rVV10 predicts that a neutral Br-site vacancy in PH$_4$Br (phosphonium bromide) (P4/nmm, tetragonal) (supercell size: 48 atoms) has a calculated widest band gap in the vicinity of the Fermi level of 3.023 eV and a calculated HOMO-LUMO energy gap ΔE$_{HL}$ of 0.000 eV. DFT (PBEsol) gives Ir substituting for Ru in Sc$_4$RuZnGa$_2$ (R$\bar{3}$m, rhombohedral) (substituted fraction x = 1/4) an energy of substitution of -0.75 eV.